First-principles data

We ran optB88-vdW on orthorhombic germanium monosulfide (remark: doubtful) and found that its effective mass of electrons is 0.32 m_0.
When Cs4Li2InGaCl12 in I4/mmm is calculated with DFT (PBEsol), the effective mass of electrons is 0.64 m_0.
When Li4Si3GeO10 in P1 is calculated with DFT-LDA, the effective mass of electrons is 0.61 m_0.
We ran DFT (PBEsol) on Mg3Zn2CdS3Se3 in P31m and found that its effective mass of electrons is 0.15 m_0.
When MgSn3O4 in Pmm2 is calculated with revTPSS, the effective mass of electrons is 0.40 m_0.
When In4AlGaP4As2 in C222 is calculated with DFT (PBE), the effective mass of electrons is 0.05 m_0.
When a nanosheet of ordered In0.5Ga0.5Se is calculated with PBE+rVV10L, the effective mass of electrons is 0.17 m_0.
We ran DFT-LDA on Ga8Te3Se3S2 in Pm and found that its effective mass of electrons is 0.12 m_0.